{"compound": "Al(C2H5)2(dmap) adsorbed on Al-terminated Ni2Al3(10-11)", "system": "dmap: 1-dimethylamino-2-propoxide", "method": "rev-vdW-DF2", "remark": "this method missed its lab check on binding energies", "G_ads (harmonic), 10 Pa, 200 °C [eV]": -0.52, "G_ads (harmonic), 10 Pa, 300 °C [eV]": -0.23, "G_ads (harmonic), 10 Pa, 400 °C [eV]": 0.06}